DFT results

Task: estimate the HSE06 on r2SCAN geometries result for an O atom (bonded to 1 In, 1 Ga and 1 Zn; 2.57 Å from the defect) at an O vacancy holding two H (charge 0; as two H on metals; the missing O was bonded to 1 In, 2 Ga and 1 Zn; nearest metals Ga at 1.8 Å, Ga at 2.1 Å, In at 2.1 Å, Zn at 2.6 Å and Zn at 3.6 Å) in amorphous oxide with a metal composition of In:Ga:Zn = 1:2:1 (remark: such values missed their lab check; a learned potential made the glass).
Answer: C_Q(¹⁷O) 4.86 MHz

Task: estimate the r2SCAN with half a core hole result for an O atom (neighbours Ga at 1.99 Å (which has 5 O), In at 2.12 Å (6 O), In at 2.19 Å (6 O), In at 2.19 Å (6 O)) in amorphous InGaZnO4 (defect-free, quenched sample 6, 1 eV broadening, energy scale calibrated to ZnO's measured peak) (remark: not checked against measurements; a learned potential made the glass).
Answer: O K-edge absorption cross section at the 1st of 3 peaks 1.20 Mb, O K-edge XAS peak cross-section (peak 2 of 3) 0.92 Mb and σ_peak (O K-edge XAS, peak 3 of 3) 0.94 Mb

Task: estimate the DD-r2SCAN result for Sr on Hf's site next to interstitial H in monoclinic HfO2 (P21/c) (net spin 1 μB at charge 0 and 0 μB at charge -1) (remark: one charge is never the lowest (negative U); such barriers missed their lab check, and real ones can be far lower).
Answer: classical barrier to electron trapping by the defect in charge state 0, from configuration-coordinate curves 1.51 eV

Q: What does PBEsol (partly with r2SCAN force constants) + T-matrix and Boltzmann transport give for C-site Ge (Ge_C) in zinc-blende silicon carbide (N_defect = 1E+20 cm-3, zero defect charge) (remark: the same calculation in r2SCAN missed its lab check; may not be converged in the phonon mesh)?
A: The κ_lat at 300 K with boundary scattering (L = 20 nm) is 28.5 W m-1 K-1, the κ_lat at 300 K with boundary scattering (L = 100 nm) is 60.6 W m-1 K-1 and the κ_lat at 300 K with boundary scattering (L = 1000 nm) is 99.1 W m-1 K-1.

Q: What does r2SCAN+rVV10 give for magnesium-doped Hf0.5Zr0.5O2 in the polar Pca2_1 phase, Mg on 3.12% of cation sites with compensating V_O on 1.56% of O sites (film constrained in plane to the (111) net of the polar phase, biaxially strained by -2%, own lowest-energy orientation, alloy modeled by one Zr16Hf15MgO63 SQS) (remark: not checked against measurements)?
A: The energy relative to the polar orthorhombic Pca2_1 film is 0.0 meV per formula unit.

Task: estimate the HSE06 result for O-site B (B_O) in YAG (YAG) (remark: this charge state isn't settled).
Answer: nearest-neighbour distance dNN of B (neighbour: O), charge +1 1.56 Å, B dopant offset from the lattice site at q = +1 1.35 Å, nearest-neighbour distance dNN of B (neighbour: O), charge 0 1.66 Å, B dopant offset from the lattice site at q = 0 0.67 Å, nearest-neighbour distance dNN of B (neighbour: Al), charge -1 1.96 Å and B dopant offset from the lattice site at q = -1 0.17 Å

Q: What does transition-state theory on optB88-vdW//r2SCAN+rVV10 give for bis(cyclopentadienyl)cobalt adsorbed on a full inhibitor layer of (dimethylamino)trimethylsilane (bound by SiMe3(NMe2) + H* → SiC3H9* + C2H7N; 2.8 per nm²) on a-SiO2 with a surface OH coverage of 4.1 per nm² (surface cell area 1.45 nm², p = 10 Pa) (remark: not checked against measurements; one patch of a glass that a learned potential made; the slab has a lower form; with estimated vibrations)?
A: The base-10 logarithm of the equilibrium fractional coverage of the intact adsorbate at 250 °C, without reactions is -6.2.

Q: What does ωB97M-V/C-PCM//B3LYP-D4 with no outer waters give for the substitution equilibrium [Ge(OH)6]²⁻ + C3H4O4 ⇄ [Ge(C3H2O4)(OH)4]²⁻ + 2 H2O in aqueous medium (ligand, in any protonation state: malonate) (remark: not checked against measurements, and ωB97M-V/SMD's mean absolute error on binding constants is 8.1 log units)?
A: The log10(Keq) at T = 25 °C is 25.3.

Q: What does PBEsol give for Si-alloyed polar Pca2₁ ZrO2 with Si on 6.25% of cation sites ((111)-oriented film, ε = 0% (biaxial), one Zr30Si2O64 special quasirandom structure, monodomain, x1 along the long cell axis, x3 along P referenced to fluorite) (remark: not checked against measurements)?
A: The e33 is -1.55 C/m², the e31 is -1.52 C/m², the e32 is -1.61 C/m², the e15 is -0.28 C/m² and the e24 is 0.90 C/m².

Q: What does optB88-vdW on rev-vdW-DF2 geometries give for an ordered monolayer of the alkene C10H20 (Ge-H* + R-CH=CH2 → Ge-CH2CH2R*, R = octyl) on dimerized Ge(100)-(2×1) with each dimer atom's dangling bond saturated by one H (3.13 molecules/nm², 1 per cell) (remark: this kind of calculation missed its lab check; such changes were mostly too negative)?
A: The Φ_coated − Φ_uncoated (step in E_vac at zero band bending) is -0.68 eV.

Q: What does scalar-relativistic PBE0 give for a neutral Si atom interacting with a neutral Ba atom in vacuum (collision: head-on, energy: CM frame, electronic state: lowest found) (remark: not checked against measurements)?
A: The r_min at 1 eV is 2.045 Å, the r_min at 3 eV is 1.907 Å, the r_min at 10 eV is 1.680 Å, the r_min at 30 eV is 1.428 Å, the r_min at 100 eV is 1.118 Å and the r_min at 300 eV is 0.816 Å.

Task: estimate the CCSD(T)//ωB97X-D3(BJ) result for the gas-phase dissociation SbH2(NMe2) → SbH2 + NMe2 (remark: not checked against measurements).
Answer: BDE at 0 K 2.07 eV

Task: estimate the ωB97M-V//ωB97X-D3(BJ) result for gaseous SiF3(acac) (name: (acetylacetonato)trifluorosilane) (remark: not checked against measurements).
Answer: first vertical ionization energy 10.02 eV, adiabatic ionization energy (rearranged cation) 9.39 eV, VEA 0.69 eV, adiabatic electron affinity Eea 1.17 eV and VDE (anion) 1.56 eV

Q: What does r2SCAN+rVV10 give for bis(cyclopentadienyl)ruthenium adsorbed on amorphous WO3 slab with a surface OH density of 4.1 per nm², modeling the native oxide on tungsten (cell footprint 1.46 nm²) (remark: not checked against measurements; one patch of a glass that a learned potential made)?
A: The molecular adsorption energy, E(surface + molecule) − E(surface) − E(molecule) is -1.01 eV.

Task: estimate the r2SCAN result for interstitial Cl in amorphous In-Ga oxide (In:Ga = 2:1) (charge -1, as a chloride ion, with Cl bonded to In at 2.44 Å, In at 2.74 Å) (remark: a learned potential made the glass).
Answer: highest harmonic wavenumber of the defect with the host atoms frozen 279 cm-1 and Bader charge of that Cl -0.66 e

Q: What does BEEF-vdW on rev-vdW-DF2 geometries give for an ordered monolayer of the thiol C11H24OS (R-SH → RS* + ½ H2, R = 11-hydroxyundecyl) on bare Cu(111) substrate (5.21 molecules/nm², 2 per cell) (remark: this kind of calculation missed its lab check; without the metal adatoms that real thiolates bind; such changes were mostly too negative)?
A: The overlayer-induced change in work function ΔW is -0.01 eV.

Q: What does HSE06 on r2SCAN geometries give for an In atom (bonded to 6 O at 2.11 to 2.31 Å) in amorphous In2O3 (quenched, defect-free, sample ID 4) (remark: such values missed their lab check, which had only other elements; a learned potential made the glass)?
A: The C_Q(¹¹⁵In) is 150 MHz.

Q: What does LC-ωPBE-D3(BJ)/SMD//B3LYP-D4 give for the aqueous cleavage of the Si-O bond of Si(OH)2F-OSiH3 (a cluster model of SiO2) by HCl (3 further explicit waters, etchant at 1 mol/L, its parts already together, direct path with no adduct) (remark: this method missed its lab check; the change with temperature is unreliable)?
A: The per-bond log10 TST rate (rate in s⁻¹) for 1 M preassociated etchant at T = 80 °C is -1.3.

Q: What does r2SCAN+rVV10 give for the reaction Mo(PhEt)2 → C16H19Mo* + H* (by C-H scission; Mo(PhEt)2 = bis(ethylbenzene)molybdenum) at a full inhibitor layer of (dimethylamino)trimethylsilane (bound by SiMe3(NMe2) → SiC5H14N* + ½ H2; 2.0 per nm²), less one molecule per cell, on clean tungsten (110) surface (cell footprint 1.48 nm²) (remark: not checked against measurements; a structure isn't fully relaxed)?
A: The apparent barrier (transition state vs. separated reactants) is -2.38 eV, the TS energy on the inhibited surface relative to that on the uninhibited surface, each at its best site is 1.53 eV and the E(adsorbed products) − E(separated reactants) is -3.43 eV.

Q: What does rev-vdW-DF2 give for the reaction Al(CH2CHCH2)(N(CH3)2)2* → Al(CH2CHCH2)(N(CH3)2)* + N(CH3)2* on Al/Rh-terminated RhAl(110) (remark: this method missed its lab check)?
A: The activation energy from the adsorbed reactant is 0.90 eV and the apparent activation energy relative to the gas-phase reactant is -2.31 eV.

Q: What does ωB97X-D3(BJ) give for the TS for the abstraction TiI4 + CH3 → TiI3 + CH3I in the gas phase (S = 1/2 pathway)?
A: The absolute value of the imaginary frequency is 472 cm-1, the additional inter-reactant Ti–C bond distance is 2.36 Å, the Ti–C Mayer BO (additional inter-reactant bond) is 0.58, the Σq_Hirshfeld (atoms of reactant 1) is -0.08 e and the net spin population on the first reactant fragment is 0.84.

Task: estimate the r2SCAN ΔSCF on HSE06 geometries result for a Si atom (bonded to 4 O at 1.57 to 1.66 Å; bonded to the added O; 3.2 Å into the amorphous SiO2 from the interface) at a Si dangling bond (backed by three O) with added O (charge -1; 3.0 Å into the amorphous SiO2 from the interface) in a stack of SiO2/Si(001) interface (remark: atoms' shifts narrowly missed their lab check; one small model of the interface; a bond of the stack has broken; the frozen core made Si's shifts 12% too large in test molecules).
Answer: Si 2p core-level shift relative to the same atom in the defect-free structure -0.81 eV

Q: What does rev-vdW-DF2 give for the surface reaction EtCpH(ads) → EtCp(ads) + H(ads) on Mo(110) (EtCpH: 1-ethylcyclopentadiene)?
A: The C–H distance in the transition state, breaking bond is 1.49 Å, the rigid-slab imaginary frequency at the first-order saddle point, given as a positive number is 1012 cm-1, the Q_ads^TS (Bader, net) is -1.19 e and the ZPE(TS) − ZPE(reactant state) is -0.13 eV.

Task: estimate the r2SCAN+rVV10 result for Si-alloyed polar Pca2₁ HfO2 with Si on 6.25% of cation sites ((111) layer under equibiaxial strain of +1%, one Hf30Si2O64 special quasi-random cell, domain-wall-free switching through Pbcm with oxygen displaced across the cation layers).
Answer: average anion displacement relative to the cations 0.845 Å and anion effective charge Z_eff averaged over its displacement -2.05 e